DFT results

compound & space group & case & method & remark & result \\
\hline
H_i near the a-HfO$_2$/a-InGaZn$_4$O$_7$ interface & - & 1.1 Å into the amorphous InGaZn4O7 from interface 1, bonded to 1 O at charge +1, bonded to 1 Hf + 1 Zn at charge -1 & hybrid DFT (HSE06) & one site in one model; one charge is only metastable; the glass itself may hold the carrier; this method missed its lab check; includes rebonding & mass-weighted displacement ΔQ between the charge states (+1/-1) 13.0 amu^½ Å \\
α-cristobalite SiO$_2$(101) with single silanols (one OH per surface Si) at 4.9 per nm² & - & reaction O-H* + MoCl5 → O-MoCl4* + HCl (first ligand exchange), 1.63 nm² cell & HSE06-D3(BJ)//r2SCAN+rVV10 with a CCSD(T) cluster correction & not checked against measurements & adsorption energy before reaction (negative if bound) -1.05 eV; reaction energy (from the separated reactants to the separated products) -0.83 eV; reaction energy (from the separated reactants to the adsorbed products, before desorption) -1.11 eV; desorption energy of the gaseous product 0.28 eV \\
single Ru adatom on Zr-substituted Cu(111) (Zr in 1/4 of the top layer) & - & - & transition-state theory on RPBE with r2SCAN+rVV10's prefactor & not checked against measurements; the adatom is metastable, as it's lower once it enters or rearranges the surface; the added element's arrangement is assumed; the prefactor is assumed, and may be tenfold off & rate per path of exchange with a surface atom (25 °C) 30000 s⁻¹; rate per path of exchange with a surface atom (100 °C) 1.1e+06 s⁻¹; rate per path of exchange with a surface atom (250 °C) 7e+07 s⁻¹; rate per path of exchange with a surface atom (400 °C) 6.9e+08 s⁻¹ \\
Si DB with three Si nearest neighbours near the interface of Si(001)/SiO$_2$/HfO$_2$ & - & 0.6 Å into the Si from interface 4, the lower (001) face of Si against SiO2, total charge 0, reaction: Si-H → bare Si + H on a nearby anion & RPBE + transition-state theory with a kT/h prefactor & one path at one site in one model; the same calculation in HSE06 missed its lab check & log10 of the zero-point-corrected forward rate per second (at 125 °C) -14.0; log10 of the zero-point-corrected forward rate per second (at 400 °C) -2.8 \\
a-InZnO (In:Zn = 1:1) & - & O atom (of a hydroxyl; neighbours Zn at 2.02 Å (which has 4 O), In at 2.21 Å (6 O), Zn at 2.27 Å (5 O); H at 0.990 Å; 0.99 Å from the defect) at interstitial H (charge +1; as a hydroxyl; nearest metals Zn at 2.4 Å, In at 2.5 Å, Zn at 2.6 Å, In at 2.6 Å and In at 2.7 Å) & DFT (r2SCAN) & not checked against measurements; a learned potential made the glass; without the cell's charged background, about 0.2 eV higher per unit of positive charge; with the core hole its sign may differ & initial-state O 1s binding-energy shift (relative to its element's mean in the defect-free film) 0.59 eV; initial-state O 1s binding-energy shift (relative to the same atom without the defect) 0.69 eV \\
p(2×2) asymmetric-dimer reconstruction of clean Ge(100) & - & C atom (in C9H24HfN3; bonded to 3 H and N; one of 3 alike) of the adsorbed product of the step Hf(NEtMe)4 → Hf(NEtMe)3* + NEtMe*, coverage 0.78 per nm² & HSE06 ΔSCF on r2SCAN+rVV10 geometries & not checked against measurements; the product may have lower forms & core-level C 1s binding-energy shift (relative to C bonded to 3 H and N in gaseous Hf(NEtMe)4) -0.22 eV \\
solid In(CH2SiMe3)3 (CH2SiMe3 has SMILES C[Si](C)(C)[CH2-]) & - & molecular crystal, space group P-1, 2 formula units per primitive cell & PBE0-D4//rev-vdW-DF2 & the same calculation in rev-vdW-DF2 missed its lab check on differences between like compounds; melting and decomposition are ignored; this method overstates metal-organics' vapor pressures, on average over tenfold & log10 of the vapor pressure in Pa (25 °C) 0.3; log10 of the vapor pressure in Pa (50 °C) 1.7; log10 of the vapor pressure in Pa (100 °C) 4.0; log10 of the vapor pressure in Pa (150 °C) 5.7; sublimation temperature at a vapor pressure of 1 Torr 331 K \\
Sc-doped wurtzite GaN with Sc on 8.33% of cation sites & - & (0001) film at +1% biaxial strain, one quasi-random Ga44Sc4N48 cell & HSE06 on r2SCAN+rVV10 geometries & this method missed its lab check & calculated band gap (counting any defect levels) 3.28 eV \\
3C-carborundum & F$\bar{4}$3m & substitutional O on the C site, in its lowest form at each charge & hybrid DFT (HSE06) & not checked against measurements & change in formation energy at a hydrostatic volume change of -1.5% (charge +2, Fermi level at the valence band top) -34 meV; change in formation energy at a hydrostatic volume change of +1.5% (charge +2, Fermi level at the valence band top) 32 meV; change in formation energy at -2% biaxial strain in the (001) plane in the most favourable orientation (charge +2, Fermi level at the valence band top) 97 meV; change in formation energy at +2% biaxial strain in the (001) plane in the most favourable orientation (charge +2, Fermi level at the valence band top) 340 meV; change in formation energy at -1% strain under uniaxial stress along [110] in the most favourable orientation (charge +2, Fermi level at the valence band top) 120 meV; change in formation energy at +1% strain under uniaxial stress along [110] in the most favourable orientation (charge +2, Fermi level at the valence band top) 91 meV \\
ion-pair production in the gas phase (e + TaO(NH$_2$) → Ta(NH$_2$)⁺ + O⁻ + e) & - & - & r2SCAN-D4//ωB97X-D3(BJ) & not checked against measurements; a ground state's spin is unsure & thermochemical threshold energy at 0 K 13.44 eV \\
reaction Al(Me-amd)* → Al* + Me-amd* on Al/Ir-terminated IrAl(110) & - & Me-amd: N,N'-dimethylacetamidinate & optB88-vdW//rev-vdW-DF2 & this method puts whole depositions too far uphill & reaction energy (each species adsorbed separately) 1.04 eV \\
the gas-phase dissociative electron attachment e⁻ + BMe(OH2) → B(OH2)⁻ (as loosely held pieces) + CH3 & - & - & B2GP-PLYP-D3(BJ)//ωB97X-D3(BJ) & not checked against measurements & thermochemical threshold energy at 0 K -1.91 eV \\